Simulation summary

| Formula | Case | Theory | Remark | Electron barrier height for polarization directed away from the interface [eV] | Electron Schottky barrier height with polarization pointing toward the interface [eV] | p-type SBH (polarization away from the interface) [eV] | Hole Schottky barrier height with polarization pointing toward the interface [eV] |
|---|---|---|---|---|---|---|---|
| (0001)-oriented wurtzite Zn$_{0.67}$Mg$_{0.33}$O between short-circuited niobium-terminated NbN(111) electrodes | 8 cation layers thick, ordered alloy with zigzag minority-cation chains, rock-salt NbN strained to match the film, single domain | RPBE on r2SCAN+rVV10 geometries | the same calculation in HSE06 missed its lab check; an interface reacted; carriers spilled into the film in r2SCAN+rVV10, so barriers and fields reflect a pinned band edge, not the interface | -0.12 | -0.80 | 1.98 | 2.65 |